DFT results

Within RPBE//rev-vdW-DF2, CH$_{2}$CH* ⟶ CH$_{2}$C* + H* at the Al-terminated (110) facet of γ-phase TiAl is found to have an energy barrier for the surface reaction from the adsorbed initial state of 0.35 eV.
a Ga dangling bond (backed by three As) with added H near the interface of HfO2 on GaAs(110) (0.9 Å into the GaAs from interface 2, the lower (110) face of GaAs against HfO2) was studied in hybrid DFT (HSE06) (remark: one site in one model; a lower structure may be missing; not checked against measurements), where its binding energy (positive if bound) relative to interstitial H 6.4 Å into the GaAs (Fermi level at the VBM of GaAs) equals 0.48 eV, its binding energy (positive if bound) relative to interstitial H 6.4 Å into the GaAs (Fermi level at mid-gap of GaAs) equals 1.73 eV and its binding energy (positive if bound) relative to interstitial H 6.4 Å into the GaAs (Fermi level at the CBM of GaAs) equals 1.73 eV.
A phosphorus atom occupying an aluminum lattice site (P$_{Al}$) in corundum (aluminium oxide) (charge -1, spin 1/2, about C3 symmetry, nucleus: Al with 6 O at 1.87 to 1.98 Å, 3.18 Å from the atom with the most spin) was studied in r²SCAN on HSE06 geometries, where its ²⁷Al quadrupolar coupling constant equals 2.28 MHz and its site spin magnetisation (Voronoi-cell integration) equals 0.008 electrons.
The reaction GeH4(g) → GeH3* + H* (dissociative adsorption) at the two atoms of one dimer (bare Si and bare Si) on clean Si(001)-2×1 with a single Ga atom at the nearest non-bonded equivalent surface site (2.36 nm² cell) was studied in transition-state theory on RPBE//r²SCAN+rVV10 (remark: r2SCAN+rVV10 missed its lab check on barriers), where its log10(rate/s⁻¹) per free site from the gas at 1 Torr, 400 °C equals -0.4, its log10(rate/s⁻¹) per free site from the gas at 1 Torr, 600 °C equals 0.4, its log10(rate/s⁻¹) per free site from the gas at 1 Torr, 800 °C equals 0.9 and its log10(rate/s⁻¹) per free site from the gas at 1 Torr, 1000 °C equals 1.3.